Calculated properties

- BrS₂Sb₂ScSe₂ (space group No. 12), under uniaxial strain of -2% in the [010] direction: SevenNet-0+D3(BJ) (machine-learned potential) lowest optical phonon at the zone centre (negative if imaginary) 37.66 cm⁻¹
- Rh (space group No. 194), +2% equibiaxial strain in (0001): vdW-DF2 density of states within about 0.2 eV of the Fermi level 1.988 states/eV per atom, mean Fermi velocity 3.218 10⁵ m/s, energy relative to the unstrained cell 13.07 meV/atom, mean in-plane stress, positive in tension 6.612 GPa